compound, space group, theory, result, measured
BeCdSn2P4, I-4, r2SCAN, mass per unit volume 4.44 g/cm3; E_hull (compound itself excluded from the hull) 28 meV atom⁻¹; E_coh per atom 3.33 eV atom⁻¹, -
Mn₂Fe₃Ga₃, Cm, r2SCAN, mass per unit volume 7.69 g/cm3; E_hull (compound itself excluded from the hull) 72 meV atom⁻¹; E_coh per atom 3.73 eV atom⁻¹; electronic density of states at the Fermi level N(E_F) 0.52 per eV per atom, -
Ba₂Zn₃As₂O₂, I4/mmm, r2SCAN, mass per unit volume 6.27 g/cm3; E_hull (compound itself excluded from the hull) 6 meV atom⁻¹; E_coh per atom 3.68 eV atom⁻¹, -
Y₃ZrN₄, Cmmm, r2SCAN, mass per unit volume 6.21 g/cm3; E_hull (compound itself excluded from the hull) 6 meV atom⁻¹; E_coh per atom 6.62 eV atom⁻¹; electronic density of states at the Fermi level N(E_F) 0.15 per eV per atom, -
B3 beryllium telluride, -, r2SCAN, mass per unit volume 5.01 g/cm3; E_hull (compound itself excluded from the hull) -465 meV atom⁻¹; E_coh per atom 3.50 eV atom⁻¹, "density 5.09 g/cm³ (zincblende, calculated density), cohesive energy 661 kJ/mol, or 3.43 eV per atom (heats of formation)"
cubic dititanium carbide, -, r2SCAN, mass per unit volume 4.46 g/cm3; E_hull (compound itself excluded from the hull) 5 meV atom⁻¹; E_coh per atom 6.40 eV atom⁻¹; electronic density of states at the Fermi level N(E_F) 0.38 per eV per atom, -
Ga2Si2O7, P21/c, r2SCAN, mass per unit volume 4.24 g/cm3; E_hull (compound itself excluded from the hull) 32 meV atom⁻¹; E_coh per atom 5.74 eV atom⁻¹, -
φ-AgIn2, I4/mcm, r2SCAN, mass per unit volume 8.33 g/cm3; E_hull (compound itself excluded from the hull) 19 meV atom⁻¹; E_coh per atom 2.60 eV atom⁻¹; electronic density of states at the Fermi level N(E_F) 0.38 per eV per atom, -